Calculated properties

When dhcp Al in P63/mmc is calculated with revPBE+D3(BJ) (remark: doubtful), the Fermi-surface average of v_F is 12.80 10⁵ m/s.
We ran r2SCAN on MoAg in Pm-3m (remark: doubtful) and found that its Fermi-surface average of v_F is 4.220 10⁵ m/s.
When L12 PdCu3 in Pm-3m is calculated with PBEsol (remark: doubtful), the Fermi-surface average of v_F is 6.927 10⁵ m/s.
When LiIr in P-6m2 (+2.25% shear strain between [0001] and [11-20]) is calculated with PBE (remark: doubtful), the Fermi-surface average of v_F is 4.830 10⁵ m/s.
We ran PBE on hcp Ge in P63/mmc (remark: doubtful) and found that its Fermi-surface average of v_F is 12.88 10⁵ m/s.
When L11 CuNi is calculated with PBE, the Fermi-surface average of v_F is 3.538 10⁵ m/s and the maximum local spin moment is 0.214 μ_B.
We ran revTPSS on TiZrGe₂ in R3̄m, no. 166 (-0.8% strain applied along the [0001] axis) (remark: doubtful) and found that its Fermi-surface average of v_F is 3.935 10⁵ m/s.
When Ni₃In in I4/mmm, no. 139 is calculated with PBEsol, the Fermi-surface average of v_F is 2.395 10⁵ m/s, the free-carrier plasma energy averaged over all directions is 4.333 eV, the ab-plane unscreened plasma frequency is 3.925 eV, the ω_p ∥ c is 5.052 eV, the bulk resistivity × MFP, directional mean is 9.183 10⁻¹⁶ Ω m² and the ρλ figure of merit for basal-plane transport is 11.12 10⁻¹⁶ Ω m².
When CsCl-type LiAu in Pm-3m (+1.5% shear strain between [001] and [110]) is calculated with AM05 (remark: doubtful), the Fermi-surface average of v_F is 8.756 10⁵ m/s.
We ran WC on AlAgCoTi in P4mm, no. 99 (under biaxial strain of -1.2% in the (001) plane) (remark: doubtful) and found that its Fermi-surface average of v_F is 2.430 10⁵ m/s.
We ran PBEsol on YAlAs2 in P4/mmm and found that its Fermi-surface average of v_F is 5.907 10⁵ m/s, its G_VRH is 39.19 GPa, its polycrystalline Young's modulus (Hill) is 100.7 GPa, its stiffness matrix element C11 is 143.4 GPa, its stiffness matrix element C12 is 66.19 GPa and its stiffness matrix element C13 is 31.92 GPa.
When InAu₃ in P3̄m1, no. 164 is calculated with r2SCAN (remark: doubtful), the Fermi-surface average of v_F is 8.724 10⁵ m/s.
When WMoNi2 in Pmm2 (+1.6% biaxial strain in the (100) plane) is calculated with LAK (remark: doubtful), the Fermi-surface average of v_F is 3.381 10⁵ m/s.
When AgNiAu₂ in F4̄3m, no. 216 (10 GPa) is calculated with PBEsol, the Fermi-surface average of v_F is 6.123 10⁵ m/s.
When AgNi in Cmmm, no. 65 is calculated with revPBE, the Fermi-surface average of v_F is 3.244 10⁵ m/s and the maximum local spin moment is 0.293 μ_B.
We ran PBE on VTaC₂ in P6̄m2, no. 187 (+2% strain applied along the [0001] axis) (remark: doubtful) and found that its Fermi-surface average of v_F is 3.276 10⁵ m/s.
We ran r2SCAN on NbHfN₂ in P4/mmm, no. 123 (remark: doubtful) and found that its Fermi-surface average of v_F is 8.440 10⁵ m/s.
When FePd3 in P4/mmm (on the lattice of FeCo3) is calculated with PBEsol, the Fermi-surface average of v_F is 4.128 10⁵ m/s, the spin polarization around the Fermi energy is 23.12 %, the maximum local spin moment is 2.259 μ_B, the free-carrier plasma energy averaged over all directions is 8.165 eV, the ab-plane unscreened plasma frequency is 8.680 eV and the ω_p ∥ c is 7.024 eV. In the lab, unstrained FePd3 (Cu3Au type, Pm-3m) shows an ordered moment of 2.73 μB (for Fe, 300 K, neutron diffraction and magnetization).
When CoNiO₂ in R3̄m, no. 166 is calculated with r2SCAN, the Fermi-surface average of v_F is 3.956 10⁵ m/s.
We ran PBEsol on TaInO₂ in R3̄m, no. 166 (remark: doubtful) and found that its Fermi-surface average of v_F is 6.123 10⁵ m/s.
We ran optB88-vdW on hexagonal close-packed Ta (remark: doubtful) and found that its Fermi-surface average of v_F is 4.516 10⁵ m/s.
When AuCuSnBi in P3m1 is calculated with PBE (remark: doubtful), the Fermi-surface average of v_F is 7.902 10⁵ m/s.
We ran PBEsol on L12 Al₃Y (remark: doubtful) and found that its Fermi-surface average of v_F is 7.874 10⁵ m/s.
When HfN in P6₃/mmc, no. 194 (5 GPa) is calculated with LDA (remark: doubtful), the Fermi-surface average of v_F is 5.099 10⁵ m/s.